First-principles data

PET-OMat-S (machine-learned potential) run on BaNbB4 (space group P6/mmm, no. 191) finished: polycrystalline shear modulus in the Voigt-Reuss-Hill approximation = 156.5 GPa, Young's modulus E in the Hill approximation = 351.7 GPa, elastic constant C11 = 454.3 GPa, elastic constant C12 = 97.35 GPa, elastic constant C13 = 5.14 GPa, elastic constant C33 = 322.0 GPa